Computed values

DFT (PBEsol) gives MoNi₂ intermetallic (P6/mmm) a C13 of 129.8 GPa, a C33 of 529.1 GPa, a C44 of 73.09 GPa, a Poisson's ratio (Voigt–Reuss–Hill average) of 0.318, a vL (polycrystal) of 6.393 km/s and a transverse sound velocity vt of the polycrystalline aggregate of 3.304 km/s.